DFT results

According to PBEsol, monoclinic Pt₃Si has a N(E) within ~0.4 eV of EF of 0.328 states/eV per atom.
According to optB88-vdW, Ti3Te2 (I4/mmm) has a N(E) within ~0.4 eV of EF of 0.877 states/eV per atom.